DFT results

| Crystal | Case | Functional | Remark | Result |
|---|---|---|---|---|
| bare Co(0001) | reaction MoCl5 → MoCl4* + Cl* at a full inhibitor layer of acetylacetone (enol) (bound by Hacac → C5H7O2* + ½ H2; 2.7 per nm²), 1.47 nm² cell, gas at 10 Pa | transition-state theory on optB88-vdW//r²SCAN+rVV10 | not checked against measurements; each molecule is taken to wait as the bound ion; from a constrained structure, not a true saddle; the adsorbed precursor is ionized, so this holds only at about one per cell; the top may be a constrained point on the way into the layer; with estimated vibrations | Arrhenius activation energy of the reaction from the adsorbed state (400 °C) 0.75 eV; log10 of the rate constant of the reaction from the adsorbed state in s⁻¹ (400 °C) 6.5; log10 of the forward rate per site in s⁻¹, ignoring the reverse reaction (400 °C) 4.1 |
| amorphous SiO2 with 4.1 OH per 100 Å² of surface | reaction O-H* + MoO2Cl2 → O-MoO2Cl* + HCl at a full inhibitor layer of 2,2,6,6-tetramethyl-3,5-heptanedione (enol) (bound by Hthd + OH* → C11H19O2* + H2O; 1.4 per nm²), at a gas pressure of 10 Pa, in a 1.45 nm² simulation cell | transition-state theory on optB88-vdW//r²SCAN+rVV10 | not checked against measurements; one patch of a glass that a learned potential made; the reference layer relaxed to a lower form; the slab has a lower form; with estimated vibrations | Arrhenius activation energy of the reaction from the adsorbed state (400 °C) 0.81 eV; log10 of the rate constant of the reaction from the adsorbed state in s⁻¹ (400 °C) 7.2; log10 of the reverse rate constant in s⁻¹ (400 °C) 10.1; Arrhenius activation energy of desorption of the gaseous product (400 °C) 0.32 eV; log10 of the rate constant of desorption of the gaseous product in s⁻¹ (400 °C) 13.0; log10 of the reaction probability per collision (400 °C) -5.4 |
| clean Ru(0001) | reaction Ru(cymene)(chd) → C16H21Ru* + H* (by C-H scission; Ru(cymene)(chd) = (1,3-cyclohexadiene)(p-cymene)ruthenium) at a full inhibitor layer of bis(dimethylamino)dimethylsilane (bound by SiMe2(NMe2)2 → SiC6H17N2* + ½ H2; 1.9 per nm²), less one molecule per cell,, at a gas pressure of 10 Pa, in a 1.57 nm² simulation cell | transition-state theory on optB88-vdW//r²SCAN+rVV10 | not checked against measurements; from a constrained structure, not a true saddle; the top may be a constrained point on the way into the layer; with estimated vibrations | Arrhenius activation energy of the reaction from the adsorbed state (250 °C) 1.30 eV; log10 of the rate constant of the reaction from the adsorbed state in s⁻¹ (250 °C) 0.5; log10 of the reaction probability per collision (250 °C) -4.2 |
| β-Si3N4(0001) with 6.0 OH and 6.0 NH per nm² | reaction O-H* + HfCl4 → O-HfCl3* + HCl at a full inhibitor layer of (dimethylamino)trimethylsilane (bound by SiMe3(NMe2) + H* → SiC3H9* + C2H7N; 2.0 per nm²), less one molecule per cell,, 1.50 nm² cell, gas at 10 Pa | transition-state theory on ωB97M-V//r²SCAN+rVV10 | not checked against measurements; from a constrained structure, not a true saddle; the slab has a lower form; with estimated vibrations | Arrhenius activation energy of the reaction from the adsorbed state (250 °C) 1.61 eV; log10 of the rate constant of the reaction from the adsorbed state in s⁻¹ (250 °C) -2.4; log10 of the reaction probability per collision (250 °C) -2.0 |
| amorphous Ta2O5 with 4.7 OH per nm² | reaction Ru(tmm)(CO)3 → Ru(tmm)(CO)2* + CO (Ru(tmm)(CO)3 = tricarbonyl(trimethylenemethane)ruthenium) at a full inhibitor layer of butanethiol (bound by BuSH + OH* → C4H9S* + H2O; 3.1 per nm²), 1.27 nm² cell, gas at 10 Pa | transition-state theory on rev-vdW-DF2//r²SCAN+rVV10 | not checked against measurements; from a constrained structure, not a true saddle; one patch of a glass that a learned potential made; the slab has a lower form; with estimated vibrations | Arrhenius activation energy of the reaction from the adsorbed state (250 °C) 1.73 eV; log10 of the rate constant of the reaction from the adsorbed state in s⁻¹ (250 °C) -3.9; log10 of the reverse rate constant in s⁻¹ (250 °C) 11.9; log10 of the reaction probability per collision (250 °C) -17.2 |
| amorphous HfO2 with 6.7 OH per 100 Å² of surface | reaction O-H* + Ru(EtCp)(NC4H4) → O-Ru(EtCp)* + pyrrole (Ru(EtCp)(NC4H4) = (ethylcyclopentadienyl)(pyrrolyl)ruthenium), at a gas pressure of 10 Pa, in a 1.19 nm² simulation cell | transition-state theory on rev-vdW-DF2//r²SCAN+rVV10 | this method missed its lab check on sticking probabilities; one patch of a glass that a learned potential made | Arrhenius activation energy of the reaction from the adsorbed state (250 °C) 1.52 eV; log10 of the rate constant of the reaction from the adsorbed state in s⁻¹ (250 °C) -2.3; log10 of the reverse rate constant in s⁻¹ (250 °C) 12.4; log10 of the reaction probability per collision (250 °C) -7.1 |
| Cu2O(100) with 5.6 bridging OH per nm² (a model of copper's native oxide) | reaction O-H* + SiMe2(NMe2)2 → O-SiMe2(NMe2)* + HNMe2 (SiMe2(NMe2)2 = bis(dimethylamino)dimethylsilane), 1.43 nm² cell, gas at 10 Pa | transition-state theory on HSE06-D3(BJ)//r²SCAN+rVV10 | r2SCAN+rVV10 missed its lab check on sticking probabilities | Arrhenius activation energy of the reaction from the adsorbed state (250 °C) 1.03 eV; log10 of the rate constant of the reaction from the adsorbed state in s⁻¹ (250 °C) 2.3; log10 of the reverse rate constant in s⁻¹ (250 °C) -6.4; log10 of the reaction probability per collision (250 °C) -7.4 |
| clean W(110) | reaction MoF6 → MoF5* + F* at a full inhibitor layer of pyridine (bound by pyridine → C5H4N* + ½ H2; 4.7 per nm²), at a gas pressure of 10 Pa, in a 1.48 nm² simulation cell | transition-state theory on optB88-vdW//r²SCAN+rVV10 | not checked against measurements; each molecule is taken to wait as the bound ion; from a constrained structure, not a true saddle; other bonds change too; the adsorbed precursor is ionized, so this holds only at about one per cell; the inhibitors move aside, over an unknown barrier; the top may be a constrained point on the way into the layer; with estimated vibrations | Arrhenius activation energy of the reaction from the adsorbed state (400 °C) 1.52 eV; log10 of the rate constant of the reaction from the adsorbed state in s⁻¹ (400 °C) 0.8; log10 of the forward rate per site in s⁻¹, ignoring the reverse reaction (400 °C) 0.8 |
| a-WO3 with 4.1 OH/nm² (W native oxide model) | reaction O-H* + HfCp2Cl2 → O-Hf(C5H5)2Cl* + HCl (HfCp2Cl2 = dichlorobis(cyclopentadienyl)hafnium), at a gas pressure of 10 Pa, in a 1.46 nm² simulation cell | transition-state theory on rev-vdW-DF2//r²SCAN+rVV10 | this method missed its lab check on sticking probabilities; a lower path may exist; a structure isn't fully relaxed; one patch of a glass that a learned potential made | Arrhenius activation energy of the reaction from the adsorbed state (250 °C) 0.53 eV; log10 of the rate constant of the reaction from the adsorbed state in s⁻¹ (250 °C) 6.6; log10 of the reverse rate constant in s⁻¹ (250 °C) 7.8; log10 of the reaction probability per collision (250 °C) -3.6 |
| clean Cu(111) | reaction [C2H5S]* + HfCl4 → Cl* + [C2H5S]HfCl3 at a full inhibitor layer of ethanethiol (bound by EtSH → C2H5S* + ½ H2; 6.1 per nm²), at a gas pressure of 10 Pa, in a 1.48 nm² simulation cell | transition-state theory on rev-vdW-DF2//r²SCAN+rVV10 | not checked against measurements; a lower path may exist; from a constrained structure, not a true saddle; the top may be a constrained point on the way into the layer; with estimated vibrations | Arrhenius activation energy of the reaction from the adsorbed state (250 °C) 1.31 eV; log10 of the rate constant of the reaction from the adsorbed state in s⁻¹ (250 °C) 0.1; log10 of the reverse rate constant in s⁻¹ (250 °C) 12.0; log10 of the reaction probability per collision (250 °C) -14.9 |
| clean (100) surface of TiN | reaction Ru(chd)(CO)3 → Ru(chd)(CO)2* + CO* (Ru(chd)(CO)3 = tricarbonyl(1,3-cyclohexadiene)ruthenium) at a full inhibitor layer of acetic acid (bound by AcOH → C2H3O2* + ½ H2; 5.6 per nm²), at a gas pressure of 10 Pa, in a 1.78 nm² simulation cell | transition-state theory on optB88-vdW//r²SCAN+rVV10 | not checked against measurements; from a constrained structure, not a true saddle; its electronic state is in doubt; with estimated vibrations | Arrhenius activation energy of the reaction from the adsorbed state (250 °C) 3.55 eV; log10 of the rate constant of the reaction from the adsorbed state in s⁻¹ (250 °C) -22.8 |
| clean Mo(110) | reaction MoO2Br2 → MoOBr2* + O* at a full inhibitor layer of acetylacetone (enol) (bound by Hacac → C5H7O2* + ½ H2; 3.3 per nm²), at a gas pressure of 10 Pa, in a 1.54 nm² simulation cell | transition-state theory on r²SCAN+rVV10 | not checked against measurements; from a constrained structure, not a true saddle; the adsorbed precursor is ionized, so this holds only at about one per cell; the top may be a constrained point on the way into the layer; with estimated vibrations | Arrhenius activation energy of the reaction from the adsorbed state (400 °C) 0.50 eV; log10 of the prefactor of the reaction from the adsorbed state in s⁻¹ (400 °C) 12.4; log10 of the rate constant of the reaction from the adsorbed state in s⁻¹ (400 °C) 8.6; log10 of the forward rate per site in s⁻¹, ignoring the reverse reaction (400 °C) 1.0 |
| clean C54-TiSi2(001) surface | reaction Hf(NMe2)4 → C8H23HfN4* + H* (by C-H scission; Hf(NMe2)4 = tetrakis(dimethylamido)hafnium) at a full inhibitor layer of 3-hexyne (bound by hexyne → C6H9* + H*; 2.6 per nm²), at a gas pressure of 10 Pa, in a 1.57 nm² simulation cell | transition-state theory on optB88-vdW//r²SCAN+rVV10 | not checked against measurements; the slab has a lower form; with estimated vibrations | Arrhenius activation energy of the reaction from the adsorbed state (250 °C) 1.58 eV; log10 of the rate constant of the reaction from the adsorbed state in s⁻¹ (250 °C) -7.1; log10 of the reaction probability per collision (250 °C) -19.2 |
| germanium (100) surface, 2×1 dimer reconstruction, with one hydrogen atom on each dimer atom | reaction GeCl4 → GeCl3* + Cl*, at a gas pressure of 10 Pa, in a 1.28 nm² simulation cell | transition-state theory on optB88-vdW//r²SCAN+rVV10 | r2SCAN+rVV10 missed its lab check on sticking probabilities; from a constrained structure, not a true saddle; with estimated vibrations | Arrhenius activation energy of the reaction from the adsorbed state (250 °C) 0.74 eV; log10 of the rate constant of the reaction from the adsorbed state in s⁻¹ (250 °C) 5.3; log10 of the reverse rate constant in s⁻¹ (250 °C) 0.7; log10 of the forward rate per site in s⁻¹, ignoring the reverse reaction (250 °C) -2.9 |
| hydroxylated monoclinic ZrO2(-111), with 4.5 bridging OH per nm² | reaction O-H* + Hf(MeCp)2Me2 → O-Hf(MeCp)2Me* + CH4 (Hf(MeCp)2Me2 = dimethylbis(methylcyclopentadienyl)hafnium), 1.33 nm² cell, gas at 10 Pa | transition-state theory on HSE06-D3(BJ)//r²SCAN+rVV10 | r2SCAN+rVV10 missed its lab check on sticking probabilities; a lower path may exist | Arrhenius activation energy of the reaction from the adsorbed state (250 °C) 0.36 eV; log10 of the rate constant of the reaction from the adsorbed state in s⁻¹ (250 °C) 8.2; log10 of the reverse rate constant in s⁻¹ (250 °C) -9.3; log10 of the reaction probability per collision (250 °C) 0.0 |
| amorphous Al2O3 with 7.2 OH per 100 Å² of surface | reaction [C5H7O2]* + HfCl4 → Cl* + [C5H7O2]HfCl3* at a full inhibitor layer of acetylacetone (enol) (bound by Hacac + OH* → C5H7O2* + H2O; 3.6 per nm²), at a gas pressure of 10 Pa, in a 1.11 nm² simulation cell | transition-state theory on rev-vdW-DF2//r²SCAN+rVV10 | not checked against measurements; an unconfirmed saddle; one patch of a glass that a learned potential made; the slab has a lower form; with estimated vibrations | Arrhenius activation energy of the reaction from the adsorbed state (250 °C) 1.39 eV; log10 of the rate constant of the reaction from the adsorbed state in s⁻¹ (250 °C) -0.3; log10 of the reaction probability per collision (250 °C) -4.4 |
| clean Pt(111) | reaction Ru(chd)(CO)3 → C9H7O3Ru* + H* (by C-H scission; Ru(chd)(CO)3 = tricarbonyl(1,3-cyclohexadiene)ruthenium), at a gas pressure of 10 Pa, in a 1.07 nm² simulation cell | transition-state theory on rev-vdW-DF2//r²SCAN+rVV10 | this method missed its lab check on sticking probabilities; its electronic state is in doubt; the adsorbed molecule has a nearly broken bond; with estimated vibrations | Arrhenius activation energy of the reaction from the adsorbed state (250 °C) 0.60 eV; log10 of the rate constant of the reaction from the adsorbed state in s⁻¹ (250 °C) 7.3 |